Calculated properties

thermal ALD of Pt on Pt(111) from PtF6, then CH3CH(CH3)OH (doses: 10 Pa for 2 s then 100 Pa for 10 s, with 5 s purges) was studied in a mean-field microkinetic model on rev-vdW-DF2 (worse than guessing on published processes) (remark: this model missed its lab check; no growth of Pt, with solid PtF4 favoured; that may be false, as this functional puts deposition too far uphill), where its net Pt gain per ALD cycle at a substrate temperature of 100 °C equals 0.00 atoms/nm².